TiCCl5F3 [#2] by r2SCAN+rVV10 -> V/N 21.3 Å3/atom
ordered inverse spinel Mg2VO4 [#91] by r2SCAN+U -> V/N 10.5 Å3/atom